Computed values

r²SCAN gives the Nb₆CoGa₃ (122) surface in Amm2, No. 38 a surface energy of 2.22 J/m².